{"compound": "defect complex of N_O and H near the interface of amorphous SiO2 on amorphous InGaZnO4", "system": "z = 3.0 Å into amorphous InGaZnO4, with z = 0 at interface 1", "method": "HSE06", "remark": "one site in one model; includes a wider rearrangement of the stack; its depth differs with its charge; the passivant doesn't stay bonded at the defect; not checked against measurements", "energy required to remove the H atom to a free neutral atom at fixed defect charge +1 [eV]": 3.29}
{"compound": "N vacancy with added H near the interface of Si3N4 on the polar faces of GaN", "system": "a-Si3N4/GaN(000-1) N-face, interface 2, 1.4 Å into the a-Si3N4", "method": "r²SCAN", "remark": "one site in one model; the passivant doesn't stay bonded at the defect; not checked against measurements", "energy required to remove the H atom to a free neutral atom at fixed defect charge +1 [eV]": 1.50}
{"compound": "a Si vacancy with added H near the interface of Si4O5N2 on Si(001)", "system": "1.0 Å into the Si from interface 1", "method": "HSE06", "remark": "one site in one model; its rebonding leaves an atom further out short of a bond; the passivant doesn't stay bonded at the defect; not checked against measurements", "energy required to remove the H atom to a free neutral atom at fixed defect charge +2 [eV]": 2.22}
{"compound": "N on O's site with added H near the interface of amorphous Al2O3 on amorphous InGa3Zn2O8", "system": "0.2 Å into the amorphous InGa3Zn2O8 from interface 1", "method": "HISS", "remark": "one site in one model; not checked against measurements", "energy required to remove the H atom to a free neutral atom at fixed defect charge 0 [eV]": 4.57, "energy released on binding a free H atom, with the Fermi level at the conduction-band minimum of amorphous InGa3Zn2O8 [eV]": 3.94}
{"compound": "an N dangling bond (backed by three Ga) with added H near the interface of HfO2 on GaN(0001)", "system": "1.3 Å into the GaN from interface 2, the N face, (000-1), of GaN against HfO2", "method": "r²SCAN", "remark": "one site in one model; a lower structure may be missing; not checked against measurements", "energy required to remove the H atom to a free neutral atom at fixed defect charge 0 [eV]": 4.54, "E_bind(H) (relative to the isolated atom, εF at the VBM of GaN, positive if exothermic) [eV]": 4.54, "BE w.r.t. free H atom (positive = bound, midgap EF in GaN) [eV]": 3.98, "H binding energy relative to the gas-phase atom (positive when bound, electron chemical potential at the GaN CBM) [eV]": 2.80}
{"compound": "O dangling bond (backed by one Si) with added H near the interface of SiO2 on Si(001) under 1.5% biaxial compression", "system": "z = 5.4 Å into amorphous SiO2, with z = 0 at interface 1", "method": "HISS", "remark": "one site in one model; a lower structure may be missing; the same calculation in HSE06 missed its lab check", "energy required to remove the H atom to a free neutral atom at fixed defect charge 0 [eV]": 5.48, "H detachment energy to a free atom (electron chemical potential at the Si valence band top, positive if bound) [eV]": 5.48}
{"compound": "O vacancy with added H near the interface of amorphous Al2O3 on ZnO(11-20)", "system": "ZnO side of interface 1, d = 0.5 Å", "method": "r²SCAN", "remark": "one site in one model; the passivant doesn't stay bonded at the defect; its depth differs with its charge; not checked against measurements", "E_bind(H) (relative to the isolated atom, εF at the VBM of ZnO, positive if exothermic) [eV]": 4.27, "BE w.r.t. free H atom (positive = bound, midgap EF in ZnO) [eV]": 3.65}
{"compound": "defect complex of C_O and H near the interface of amorphous HfO2 on amorphous InGaZnO4", "system": "z = 6.1 Å into amorphous InGaZnO4, with z = 0 at interface 1", "method": "HSE06", "remark": "one site in one model; includes a wider rearrangement of the stack; an unsure charge correction; the passivant doesn't stay bonded at the defect; its depth differs with its charge; not checked against measurements", "energy released on binding a free H atom, with the Fermi level at the valence-band maximum of amorphous InGaZnO4 [eV]": 5.32, "energy gain on capture of a free H atom (positive if bound), Fermi level at the centre of the a-InGaZnO4 gap [eV]": 4.01, "energy released on binding a free H atom, with the Fermi level at the conduction-band minimum of amorphous InGaZnO4 [eV]": 2.70}
{"compound": "C_Si–H complex near the interface between SiO2 and the polar faces of 4H-SiC", "system": "1.4 Å from the SiO2/4H-SiC(000-1) C-face interface (interface 2), on the 4H-SiC side", "method": "HSE06", "remark": "one site in one model; not checked against measurements", "energy required to remove the H atom to a free neutral atom at fixed defect charge +1 [eV]": 3.39, "energy required to remove the H atom to a free neutral atom at fixed defect charge 0 [eV]": 1.72, "energy required to remove the H atom to a free neutral atom at fixed defect charge -1 [eV]": 2.54, "binding energy relative to an isolated H atom with the Fermi level at midgap of 4H-SiC (positive = bound) [eV]": 1.76, "BE w.r.t. free H atom (positive = bound, EF at 4H-SiC CB edge) [eV]": 2.04}
{"compound": "defect complex of N_O and H near the interface of amorphous HfO2 on amorphous In3GaZn2O8", "system": "z = 0.5 Å into amorphous In3GaZn2O8, with z = 0 at interface 1", "method": "HISS", "remark": "one site in one model; includes a wider rearrangement of the stack; the passivant doesn't stay bonded at the defect; not checked against measurements", "energy required to remove the H atom to a free neutral atom at fixed defect charge +5 [eV]": 2.91, "energy required to remove the H atom to a free neutral atom at fixed defect charge +3 [eV]": 3.17, "energy required to remove the H atom to a free neutral atom at fixed defect charge +2 [eV]": 3.39, "energy released on binding a free H atom, with the Fermi level at the valence-band maximum of amorphous In3GaZn2O8 [eV]": 5.10, "energy gain on capture of a free H atom (positive if bound), Fermi level at the centre of the a-In3GaZn2O8 gap [eV]": 3.51}
{"compound": "defect complex of C_O and H near the interface of amorphous Al2O3 on amorphous InGaZn4O7", "system": "z = 0.3 Å into amorphous Al2O3, with z = 0 at interface 1", "method": "r²SCAN", "remark": "one site in one model; includes a wider rearrangement of the stack; its depth differs with its charge; the passivant doesn't stay bonded at the defect; a nearby site is lower; a lower state of another sort isn't counted; an unsure charge correction; not checked against measurements", "energy released on binding a free H atom, with the Fermi level at the valence-band maximum of amorphous InGaZn4O7 [eV]": 4.12, "energy gain on capture of a free H atom (positive if bound), Fermi level at the centre of the a-InGaZn4O7 gap [eV]": 3.46}
{"compound": "an O vacancy with added H near the interface of amorphous HfO2 on amorphous Al2O3", "system": "0.1 Å into the amorphous Al2O3 from interface 1", "method": "HSE06", "remark": "one site in one model; not checked against measurements", "energy required to remove the H atom to a free neutral atom at fixed defect charge 0 [eV]": 2.83, "energy required to remove the H atom to a free neutral atom at fixed defect charge -1 [eV]": 3.16, "energy released on binding a free H atom, with the Fermi level at the conduction-band minimum of amorphous HfO2 [eV]": 3.14}